First-principles data

Au on Si's site in 3C-SiC (F-43m) (net spin 2 μB at charge -1 and 1 μB at charge -2) was studied in HSE06 (remark: the spin is unsure; such energies were too low in their lab check), where its vertical absorption energy for exciting an electron from the defect at charge -2 to the conduction band equals 0.32 eV and its vertical emission energy for recombination of a valence band hole with the defect in charge state -2 equals 1.91 eV.

Within r²SCAN, Zn on Y's site in cubic Y2O3 (Ia-3) (on the Y site with 6 O neighbours at a mean 2.28 Å, net spin 0 μB at charge -1 and 1 μB at charge -2) (remark: it has rearranged away from the named sites; one charge is never the lowest (negative U); one charge would lose its carrier to a band; such energies were too low in their lab check) is found to have a vertical absorption energy for exciting an electron from the defect at charge -2 to the conduction band of 1.60 eV.

Within DD-r2SCAN, Se on O's site in bixbyite In2O3 (Ia-3) (net spin 0 μB at charge +2 and 1 μB at charge +1) (remark: one charge is never the lowest (negative U); such values missed their lab check) is found to have a vertical absorption energy for exciting an electron from the defect at charge +1 to the conduction band of 3.08 eV.

The (Vac_Zr + Vac_O) complex in ordered Hf0.5Zr0.5O2 (Pc) (O site, 1 Hf + 2 Zr neighbours at a mean 2.11 Å, net moment 0 μB at charge -2 and 1 μB at charge -3) was studied in r²SCAN (remark: such energies were too low in their lab check), where its vertical absorption energy for exciting an electron from the defect at charge -3 to the conduction band equals 1.40 eV.

Within DD-r2SCAN, Si on Al's site in theta-Al2O3 (C2/m) (on the Al site with 4 O neighbours at a mean 1.77 Å, net spin 1 μB at charge 0 and 0 μB at charge -1) (remark: one charge is never the lowest (negative U); a lower electronic state was found; such values missed their lab check) is found to have a vertical absorption energy for exciting an electron from the defect at charge -1 to the conduction band of 3.18 eV and a vertical emission energy for recombination of a valence band hole with the defect in charge state -1 of 5.47 eV.

The (H_i + S_O) complex in quartz (silicon(IV) oxide) (P3_221) (μ_tot(q = 0) = 1 μB, μ_tot(q = -1) = 0 μB, q = -1 in a metastable atomic configuration) was studied in r²SCAN (remark: one charge is never the lowest (negative U); such energies were too low in their lab check), where its vertical absorption energy for exciting an electron from the defect at charge -1 to the conduction band equals 4.81 eV and its vertical emission energy for recombination of a valence band hole with the defect in charge state -1 equals 1.79 eV.

An O_N center in h-boron nitride (spin state with total moment 0 μB for defect charge +1 and 1 μB for defect charge 0) was studied in r²SCAN (remark: such energies were too low in their lab check), where its vertical absorption energy for exciting an electron from the defect at charge 0 to the conduction band equals 2.15 eV and its vertical emission energy for recombination of a valence band hole with the defect in charge state 0 equals 2.64 eV.

Mg on Ti's site in anatase TiO2 (I41/amd) (net spin 1 μB at charge +1 and 0 μB at charge 0) was studied in HISS (remark: the same atoms are lower as another defect; the host also self-traps holes; such values missed their lab check), where its vertical hole photoionization energy of the defect in charge state +1 equals 3.18 eV.

Within HSE06, an Y_Ca center in α-calcium difluoride (μ_tot(q = 0) = 1 μB, μ_tot(q = -1) = 0 μB, q = -1 in a metastable atomic configuration) (remark: one charge is never the lowest (negative U); one charge would lose its carrier to a band; such energies were too low in their lab check) is found to have a vertical absorption energy for exciting an electron from the defect at charge -1 to the conduction band of 1.40 eV and a vertical emission energy for recombination of a valence band hole with the defect in charge state -1 of 8.04 eV.

N on O's site next to a vacancy of O in monoclinic HfO2 (P21/c) (on the O site with 4 Hf neighbours at a mean 2.20 Å and the O site with 4 Hf neighbours at a mean 2.20 Å, net spin 0 μB at charge -1 and 1 μB at charge -2, in a metastable form at charge -2) was studied in DD-r2SCAN (remark: the pair isn't bound at some charges; such values missed their lab check), where its vertical absorption energy for exciting an electron from the defect at charge -2 to the conduction band equals 1.27 eV.

Within HSE06, C on Si's site next to Sb on Si's site in diamond cubic Si (Fd-3m) (net spin 0 μB at charge +1 and 1 μB at charge 0) (remark: the pair isn't bound at some charges; such energies were too low in their lab check) is found to have a vertical absorption energy for exciting an electron from the defect at charge 0 to the conduction band of 0.60 eV and a vertical emission energy for recombination of a valence band hole with the defect in charge state 0 of 0.54 eV.

A Sb_Si center in sinoite (disilicon dinitride oxide) (spin state with total moment 0 μB for defect charge -1 and 1 μB for defect charge -2) was studied in DD-r2SCAN (remark: one charge is never the lowest (negative U); the same atoms are lower as another defect; such values missed their lab check), where its vertical absorption energy for exciting an electron from the defect at charge -2 to the conduction band equals 3.07 eV and its vertical emission energy for recombination of a valence band hole with the defect in charge state -2 equals 4.98 eV.

Within HSE06, the (P_Si + P_Si) complex in beta-trisilicon tetranitride (spin state with total moment 0 μB for defect charge 0 and 1 μB for defect charge -1) (remark: it has rearranged away from the named sites; one charge is never the lowest (negative U); such energies were too low in their lab check) is found to have a vertical absorption energy for exciting an electron from the defect at charge -1 to the conduction band of 3.02 eV and a vertical emission energy for recombination of a valence band hole with the defect in charge state -1 of 2.75 eV.

Within r²SCAN, Ni on Zr's site in monoclinic ZrO2 (P21/c) (net spin 2 μB at charge 0 and 1 μB at charge -1) (remark: the same atoms are lower as another defect; the spin is unsure; the host also self-traps holes; such energies were too low in their lab check) is found to have a vertical hole photoionization energy of the defect in charge state 0 of 1.45 eV.

Within r²SCAN, the (Vac_O + Ca_Ga) complex in beta-gallium sesquioxide (C2/m) (O site with 3 Ga neighbours at a mean 1.91 Å and Ga site with 6 O neighbours at a mean 2.00 Å, magnetic moment 1 μ_B at q = 0 and 0 μ_B at q = -1, metastable configuration at q = -1) (remark: one charge is never the lowest (negative U); such energies were too low in their lab check) is found to have a vertical absorption energy for exciting an electron from the defect at charge -1 to the conduction band of 2.02 eV.

A Cl_N center in wurtzite aluminium nitride (μ_tot(q = +1) = 1 μB, μ_tot(q = 0) = 0 μB, q = 0 in a metastable atomic configuration) was studied in r²SCAN (remark: such energies were too low in their lab check), where its vertical absorption energy for exciting an electron from the defect at charge 0 to the conduction band equals 1.32 eV and its vertical emission energy for recombination of a valence band hole with the defect in charge state 0 equals 3.58 eV.

A Cu_La center in hexagonal lanthanum sesquioxide (spin state with total moment 1 μB for defect charge +1 and 0 μB for defect charge 0) was studied in HSE06 (remark: it has rearranged away from the named sites; the same atoms are lower as another defect; the host also self-traps holes; such energies were too low in their lab check), where its vertical hole photoionization energy of the defect in charge state +1 equals 1.82 eV.

A F_O center in cubic scandium sesquioxide (Ia-3) (spin state with total moment 0 μB for defect charge +1 and 1 μB for defect charge 0) was studied in r²SCAN (remark: such energies were too low in their lab check), where its vertical absorption energy for exciting an electron from the defect at charge 0 to the conduction band equals 1.20 eV and its vertical emission energy for recombination of a valence band hole with the defect in charge state 0 equals 3.24 eV.

Within HSE06, a Pt_Zn center in wurtzite zinc monoxide (μ_tot(q = 0) = 0 μB, μ_tot(q = -1) = 1 μB, q = 0 in a metastable atomic configuration) (remark: such energies were too low in their lab check) is found to have a vertical absorption energy for exciting an electron from the defect at charge -1 to the conduction band of 1.10 eV and a vertical emission energy for recombination of a valence band hole with the defect in charge state -1 of 1.44 eV.

Within HSE06, the (H_i + Vac_Ge) complex in zinc-blende Si0.5Ge0.5 (F-43m) (ordered-alloy cell, N↑ − N↓ equivalent to 0 μB with defect charge -1 and 1 μB with defect charge -2) (remark: the same atoms are lower as another defect; the spin is unsure; such energies were too low in their lab check) is found to have a vertical absorption energy for exciting an electron from the defect at charge -2 to the conduction band of 0.30 eV and a vertical emission energy for recombination of a valence band hole with the defect in charge state -2 of 0.79 eV.

Interstitial H in 2H-WSe2 (P63/mmc) (net spin 0 μB at charge +1 and 1 μB at charge 0) was studied in HSE06 (remark: such energies were too low in their lab check), where its vertical absorption energy for exciting an electron from the defect at charge 0 to the conduction band equals 0.66 eV and its vertical emission energy for recombination of a valence band hole with the defect in charge state 0 equals 0.78 eV.

N on O's site next to Zn on Ga's site in InGaZnO4 (P2/m) (with its cations ordered, on the O site with 2 Ga + 2 Zn neighbours at a mean 1.99 Å, net spin 2 μB at charge +2 and 1 μB at charge +1, in a metastable form at charge +1) was studied in DD-r2SCAN (remark: one charge is never the lowest (negative U); such values missed their lab check), where its vertical absorption energy for exciting an electron from the defect at charge +1 to the conduction band equals 3.01 eV, its vertical emission energy for recombination of a valence band hole with the defect in charge state +1 equals 1.07 eV and its vertical hole photoionization energy of the defect in charge state +2 equals 4.04 eV.

Within HISS, a vacancy of As next to interstitial H in zinc-blende GaAs (F-43m) (net spin 0 μB at charge 0 and 1 μB at charge -1, in a metastable form at charge 0 and -1) (remark: one charge is never the lowest (negative U); such values missed their lab check) is found to have a vertical absorption energy for exciting an electron from the defect at charge -1 to the conduction band of 0.74 eV and a vertical emission energy for recombination of a valence band hole with the defect in charge state -1 of 0.98 eV.

A P_In center in zinc-blende indium monophosphide (μ_tot(q = +1) = 1 μB, μ_tot(q = 0) = 0 μB, q = 0 in a metastable atomic configuration) was studied in r²SCAN (remark: such energies were too low in their lab check), where its vertical absorption energy for exciting an electron from the defect at charge 0 to the conduction band equals 0.34 eV and its vertical emission energy for recombination of a valence band hole with the defect in charge state 0 equals 0.69 eV.

Within HSE06, a F_O center in wurtzite beryllium monoxide (μ_tot(q = -2) = 1 μB, μ_tot(q = -3) = 0 μB, q = -3 in a metastable atomic configuration) (remark: one charge is never the lowest (negative U); such energies were too low in their lab check) is found to have a vertical absorption energy for exciting an electron from the defect at charge -3 to the conduction band of 2.35 eV and a vertical emission energy for recombination of a valence band hole with the defect in charge state -3 of 7.21 eV.

Co on Ge's site in rutile GeO2 (P42/mnm) (net spin 2 μB at charge -1 and 3 μB at charge -2, in a metastable form at charge -1) was studied in HSE06 (remark: a lower electronic state was found; such energies were too low in their lab check), where its vertical absorption energy for exciting an electron from the defect at charge -2 to the conduction band equals 2.12 eV and its vertical emission energy for recombination of a valence band hole with the defect in charge state -2 equals 1.65 eV.